DFT results

With Boltzmann equation in r2SCAN, with Y's mass set to 27, we obtain for YAl(BO₃)₂ (R-3, #148) (temperature: 300, mass of: Y, mass: 27.0) a Tr(κph)/3 at T = 300 K from the phonon Boltzmann equation at the r2SCAN level, with one atomic species assigned a different mass of 16.27 W/mK, a maximum directional κL at 300 K from the r2SCAN phonon Boltzmann transport equation with one element's mass modified of 17.59 W/mK, a smallest principal component of the lattice thermal conductivity tensor at 300 K from the Boltzmann transport equation with r²SCAN and a modified mass for one element of 13.61 W/mK, a lattice thermal conductivity anisotropy κ_max/κ_min at 300 K with one element's mass changed (BTE, r2SCAN) of 1.29, a direction-averaged κL at 300 K without isotope scattering (r2SCAN phonon BTE, modified atomic mass for one element) of 16.38 W/mK and an average phonon linewidth-to-frequency ratio at 300 K from the r2SCAN Boltzmann transport equation with the mass of one element modified of 1.21 %.
With r²SCAN, we obtain for orthorhombic V₂O₅ (Pmmn, #59) a bulk modulus B of 65 GPa. In the lab, it shows a bulk modulus of 50 GPa.